Simulation summary

Task: estimate the LDA result for a neutral vacancy on the I sublattice in K₂TeI₄ (space group I4/mmm, #139) (28-atom supercell).
Answer: M_tot per cell 1 Bohr magnetons and highest spin magnetic moment among all atomic sites 0.269 Bohr magnetons